Simulation summary

orthorhombic Al4 As1 P1 Sb2 in Amm2
functional: DFT-HSE06
harmonic average of the effective mass of holes over crystal directions: 0.238 m0

Pt2PdGe in Fmmm, Si substituting for Ge, 1 in 8
functional: DFT-r2SCAN
lattice parameter along the a axis: 7.706 Å
unit-cell parameter b: 7.776 Å
c lattice constant: 8.025 Å
⟨dNN⟩ (dopant site, 12-fold coordination): 2.757 Å
volume change per atom: -0.458 %

Sc6ZnIn in P4/mmm, Cd substituting for Zn, 1 in 4
functional: DFT-HSE06
density of states within about 0.4 eV of the Fermi energy: 1.103 states/eV per atom

rhombohedral As1 Sc2 Se1 in R-3m
functional: DFT-r2SCAN
density of states within about 0.4 eV of the Fermi energy: 0.413 states/eV per atom

orthorhombic Ag1 P1 S1 in Pnma, (100)-oriented surface, d_slab = 11.8 Å
functional: DFT-r2SCAN
specific surface energy: 0.27 J/m^2

Cu2CdSiS2Te2 in C2, Bi substituting for Te, 1 in 8
functional: DFT (LDA)
remark: doubtful: it includes the strain energy of another functional's geometry
energy of substitution: 1.34 eV

cubic Ca1 P1 Rh1 in P213, S atom occupying a P lattice site, sublattice concentration 1/8
functional: TM
density of states within about 0.4 eV of the Fermi energy: 0.328 states/eV per atom

tetragonal Ge2 Hf2 Ti1 in P4/mbm
functional: DFT-PBEsol
bulk elastic modulus: 145 GPa

orthorhombic K1 Mg1 Si1 Te4 Tl1 in I222, Ag atom occupying a Mg lattice site, sublattice concentration 1/4
functional: DFT-PBEsol
computed maximum gap around the Fermi energy: 1.195 eV
computed ε(lowest unoccupied) − ε(highest occupied): 0.000 eV

cubic Cu5 La1 in F-43m, neutral Cu-site vacancy (6-fold site), La-rich limit, 24-atom supercell
functional: DFT-r2SCAN
ΔEf: 0.48 eV

trigonal Hf3 S3 Se2 Te1 in P3m1, P atom occupying a Te lattice site, sublattice concentration 1/4
functional: HSE06+D3(BJ)
density of states within about 0.4 eV of the Fermi energy: 0.076 states/eV per atom

orthorhombic ordered Zr0.75Ti0.25O2 in Cmmm, (010)-oriented surface, d_slab = 10.2 Å
functional: DFT (LDA)
CBM depth below vacuum: 5.46 eV